Simulation summary

[DFT (r2SCAN)] CuAuMg₆Zn₄ in Imm2 (remark: doubtful: the cell and its end members may not have kept one structure): excess enthalpy over a mechanical mixture of Amm2 AuMg₃Zn₂ and Amm2 CuMg₃Zn₂ = 6.461 meV/atom